- NiAs-type NbS (space group P6₃/mmc), started as NiAs type: PET-MAD-S 1.6 (machine-learned potential) formation energy -1.10 eV/atom
- In4GaAlSb6 (space group Cm): TPSS formation energy -0.08 eV/atom
- triclinic Ca₂LaRuO₆ (space group P1̄): r2SCAN meta-GGA formation energy -2.65 eV/atom
- orthorhombic PbHg₃Se₃Te (space group Pmm2): HSE06 hybrid DFT formation energy -0.31 eV/atom
- cubic Mo₃Al (space group Fm3̄m): PET-OMat-S (machine-learned potential) formation energy 0.01 eV/atom
- monoclinic Ba₂AgB₂O₆ (space group C2/m): LAK (remark: doubtful: it includes the strain energy of another functional's geometry) formation energy -2.54 eV/atom
- trigonal In₃Al₃P₄As₂ (space group P3m1): r2SCAN meta-GGA formation energy -0.50 eV/atom
- NiAu2 (space group Cmcm): r2SCAN meta-GGA formation energy 0.11 eV/atom
- trigonal Li₂CeN₂ (space group P3̄m1): RPA@r2SCAN formation energy -1.06 eV/atom
- CSe2 (space group Pa-3): PET-OMat-S (machine-learned potential) (remark: doubtful: it includes the strain energy of another functional's geometry) formation energy 0.66 eV/atom
- La2Rh3Ag (space group R-3m): HSE06 hybrid DFT formation energy -0.62 eV/atom
- hexagonal AlB₂N₃ (space group P6̄m2): r2SCAN+rVV10 formation energy -0.64 eV/atom